DFT results

GGA-PBEsol predicts that intermetallic BaPb3 (space group Pm-3m) (on the lattice of CaPb3) has a wavenumber of the lowest-lying optical phonon at the Brillouin zone centre (negative if imaginary) of 22.48 1/cm.
GGA-PBE predicts that La2NiO6Si (space group P4/mmm) has a formation energy of -2.59 eV/atom.